Calculated properties

According to HSE12s, a neutral P antisite on the In site (P(In)) (site 2 of 4) in In₄Al₃P₆As [R3m, rhombohedral] (42-site supercell) has a calculated largest energy gap near the Fermi level of 0.567 eV and a calculated energy gap between occupied and unoccupied states of 0.567 eV.

According to r²SCAN, Mo-site Nb (Nb(Mo)) (6-fold site) in Mo₃C₂Si [P6₃/mmc, hexagonal] (1/24 substitution) (remark: doubtful: the cells may differ in a second way, such as a distortion that only some of them made, so their differences needn't come from the stated change) has a substitution energy of -1.79 eV.

At the HSE level, RbFeO₆I (112̄0) [P312, trigonal] (film thickness 10.1 Å) shows an ionization potential (IP) of 7.95 eV.

At the MACE-MPA-0 (machine-learned potential) level, PtSbSe (010) [Pmn2₁, orthorhombic] (film thickness 20.7 Å) shows a surface energy of 1.13 J/m^2.

According to r2SCAN+SOC, a neutral Ag antisite on the Au site (Ag(Au)) (next to 2 Ag, 7 Au and 2 Ge) in Au₆Ag₂Ge [Cmmm, orthorhombic] (27-site supercell) (remark: doubtful: the cells may differ in a second way, such as a distortion that only some of them made, so their differences needn't come from the stated change) has an electronic density of states near the Fermi level (within about 0.4 eV) of 0.305 states/eV per atom.

At the SevenNet-l3i5 (machine-learned potential) level, Ca₄Mg (001) [P4̄2₁c, tetragonal] (film thickness 11.5 Å) shows a surface energy of 0.44 J/m^2.

At the r²SCAN level, BeAs2 [P21/c] shows a calculated band gap of 1.02 eV.

According to r²SCAN, Nb-site Ir (Ir(Nb)) in wolframite InNbO₄ (1/4 substitution) has a cell spin magnetic moment of 2 μ_B and a largest single-site spin moment (m_max) of 0.922 μ_B.

According to r²SCAN, Pd₈Ga₆SnGe [R3, rhombohedral] has an enthalpy of formation of -0.59 eV/atom.

According to r²SCAN, VPd (110) [P4/mmm, tetragonal] (film thickness 5.6 Å) has an electronic density of states near the Fermi level (within about 0.2 eV) of 1.193 states/eV per atom.

According to HSE, the (10-10) surface of Mg2FeGa3 [P63/mmc] (4.5 Å film) has a calculated band gap of 0.00 eV.

According to GGA-PBEsol, In₄Al₄AsP₅Sb₂ [P1, triclinic] has a bulk modulus B of 65 GPa.